At the r2SCAN level, Gd3CoAl3Ge2 in P-62m shows a free-carrier plasma frequency of 2.28 eV, a Fermi velocity v_F (rms) of 4.06 ×10⁵ m/s, a resistivity–mean free path product (ρλ) of 40.8 ×10⁻¹⁶ Ω m², a ħω_p,min of 2.22 eV, a Drude plasma energy (maximum over directions) of 2.38 eV and an electrical resistivity times electron mean free path (ρ·λ) for transport along the best axis of 36.2 ×10⁻¹⁶ Ω m².

According to r2SCAN, MoNi6Ga in P4/mmm has a free-carrier plasma frequency of 2.81 eV, a Fermi velocity v_F (rms) of 1.98 ×10⁵ m/s, a resistivity–mean free path product (ρλ) of 15.0 ×10⁻¹⁶ Ω m², a ħω_p,min of 2.31 eV, a Drude plasma energy (maximum over directions) of 3.02 eV and an electrical resistivity times electron mean free path (ρ·λ) for transport along the best axis of 12.3 ×10⁻¹⁶ Ω m².

According to r2SCAN, MnPd3Sb in P4/mmm has a free-carrier plasma frequency of 3.55 eV, a Fermi velocity v_F (rms) of 3.45 ×10⁵ m/s, a resistivity–mean free path product (ρλ) of 16.8 ×10⁻¹⁶ Ω m², a ħω_p,min of 3.30 eV, a Drude plasma energy (maximum over directions) of 3.99 eV and an electrical resistivity times electron mean free path (ρ·λ) for transport along the best axis of 14.1 ×10⁻¹⁶ Ω m².

According to r2SCAN, Hf3Ir2Ga3 in P-62m has a free-carrier plasma frequency of 3.65 eV, a Fermi velocity v_F (rms) of 5.14 ×10⁵ m/s, a resistivity–mean free path product (ρλ) of 20.7 ×10⁻¹⁶ Ω m², a ħω_p,min of 2.86 eV, a Drude plasma energy (maximum over directions) of 4.86 eV and an electrical resistivity times electron mean free path (ρ·λ) for transport along the best axis of 13.2 ×10⁻¹⁶ Ω m².

At the r2SCAN level, MnSc3N4 in Cmmm shows a free-carrier plasma frequency of 1.39 eV, a Fermi velocity v_F (rms) of 3.04 ×10⁵ m/s, a resistivity–mean free path product (ρλ) of 90.5 ×10⁻¹⁶ Ω m², a ħω_p,min of 0.28 eV, a Drude plasma energy (maximum over directions) of 1.69 eV and an electrical resistivity times electron mean free path (ρ·λ) for transport along the best axis of 60.9 ×10⁻¹⁶ Ω m².

At the r2SCAN level, LaCo2SnN in Cmcm shows a free-carrier plasma frequency of 2.38 eV, a Fermi velocity v_F (rms) of 3.05 ×10⁵ m/s, a resistivity–mean free path product (ρλ) of 28.2 ×10⁻¹⁶ Ω m², a ħω_p,min of 1.94 eV, a Drude plasma energy (maximum over directions) of 2.81 eV and an electrical resistivity times electron mean free path (ρ·λ) for transport along the best axis of 21.2 ×10⁻¹⁶ Ω m².

According to r2SCAN, TaFe2Pt in I-4m2 has a free-carrier plasma frequency of 4.36 eV, a Fermi velocity v_F (rms) of 3.82 ×10⁵ m/s, a resistivity–mean free path product (ρλ) of 11.9 ×10⁻¹⁶ Ω m², a ħω_p,min of 4.05 eV, a Drude plasma energy (maximum over directions) of 4.51 eV and an electrical resistivity times electron mean free path (ρ·λ) for transport along the best axis of 11.8 ×10⁻¹⁶ Ω m².

At the r²SCAN+rVV10 level, Mg3GaBi2 in C2/m shows a free-carrier plasma frequency of 4.04 eV, a Fermi velocity v_F (rms) of 7.18 ×10⁵ m/s, a resistivity–mean free path product (ρλ) of 24.3 ×10⁻¹⁶ Ω m², a ħω_p,min of 3.10 eV, a Drude plasma energy (maximum over directions) of 4.72 eV and an electrical resistivity times electron mean free path (ρ·λ) for transport along the best axis of 20.4 ×10⁻¹⁶ Ω m².

At the r2SCAN level, Ba2Pt7Al12 in P-6 shows a free-carrier plasma frequency of 3.40 eV, a Fermi velocity v_F (rms) of 4.61 ×10⁵ m/s, a resistivity–mean free path product (ρλ) of 22.1 ×10⁻¹⁶ Ω m², a ħω_p,min of 1.97 eV, a Drude plasma energy (maximum over directions) of 5.18 eV and an electrical resistivity times electron mean free path (ρ·λ) for transport along the best axis of 10.9 ×10⁻¹⁶ Ω m².

According to r2SCAN, TaNiRhPt in I-4m2 has a free-carrier plasma frequency of 4.52 eV, a Fermi velocity v_F (rms) of 3.95 ×10⁵ m/s, a resistivity–mean free path product (ρλ) of 11.2 ×10⁻¹⁶ Ω m², a ħω_p,min of 4.29 eV, a Drude plasma energy (maximum over directions) of 4.96 eV and an electrical resistivity times electron mean free path (ρ·λ) for transport along the best axis of 9.08 ×10⁻¹⁶ Ω m².

According to r2SCAN, BaPt2SnSb in P21/m has a free-carrier plasma frequency of 3.77 eV, a Fermi velocity v_F (rms) of 5.57 ×10⁵ m/s, a resistivity–mean free path product (ρλ) of 21.7 ×10⁻¹⁶ Ω m², a ħω_p,min of 2.12 eV, a Drude plasma energy (maximum over directions) of 4.64 eV and an electrical resistivity times electron mean free path (ρ·λ) for transport along the best axis of 14.6 ×10⁻¹⁶ Ω m².

At the r2SCAN level, Ti3GaC in Pmmm shows a free-carrier plasma frequency of 2.91 eV, a Fermi velocity v_F (rms) of 2.90 ×10⁵ m/s, a resistivity–mean free path product (ρλ) of 18.8 ×10⁻¹⁶ Ω m², a ħω_p,min of 2.21 eV, a Drude plasma energy (maximum over directions) of 3.90 eV and an electrical resistivity times electron mean free path (ρ·λ) for transport along the best axis of 10.0 ×10⁻¹⁶ Ω m².